Computed values

* Ge1 Sc4 Te3 (space group Cmmm), arsenic incorporated on the germanium sublattice (As_Ge), on 1 of 4 sublattice sites: HSE06 density of states within about 0.4 eV of the Fermi level 0.396 states/eV per atom
* Au1 Ca4 Pd2 (space group R-3m), neutral gold-on-palladium antisite defect (Au_Pd), 28 atoms/cell: HSE06 density of states within about 0.4 eV of the Fermi level 0.418 states/eV per atom
* Pd5 Sc1 Si1 (space group P4/mmm): GGA-PBEsol density of states within about 0.4 eV of the Fermi level 0.225 states/eV per atom
* 4Hb-TaSe2 (space group P63/mmc), Ru substituting for Ta (site 2 of 2), 1 in 12: HSE03 density of states within about 0.4 eV of the Fermi level 0.345 states/eV per atom
* C4 V3 Zr1 (space group R-3m), neutral vanadium vacancy (Vac_V) (site 1 of 2), 32 atoms/cell: LDA density of states within about 0.4 eV of the Fermi level 0.443 states/eV per atom
* Mo2 Se6 Ta1 (space group Cm): OFR2 density of states within about 0.4 eV of the Fermi level 0.365 states/eV per atom
* SrMg4La (space group F-43m), Mn substituting for Mg, 1 in 16: HSEsol density of states within about 0.4 eV of the Fermi level 0.656 states/eV per atom, spin polarisation near the Fermi level -3.37 %, net spin moment of the cell 4.803 μB, largest spin moment on one atom 4.791 μB
* Hf1 Si2 (space group C2/c): optPBE-vdW density of states within about 0.4 eV of the Fermi level 0.267 states/eV per atom